Simulation summary

Formula  Space group  Theory  Lattice parameter a [Å]  Length of lattice vector b [Å]  c-axis lattice parameter [Å]
In<sub>7</sub>GaAs<sub>5</sub>Sb<sub>3</sub>  Pm  DFT (r2SCAN)  6.208  4.396  17.66